DFT results

[optB88-vdW//rev-vdW-DF2] VF5 (Pnma) (remark: not checked against measurements; has imaginary modes): harmonic enthalpy of formation at 298 K (from solid V and F2 gas at 1 bar) = -2.829 eV/atom
[RPBE//rev-vdW-DF2] cubic Laves phase HfZn2 (remark: not checked against measurements): harmonic enthalpy of formation at 298 K = -0.198 eV/atom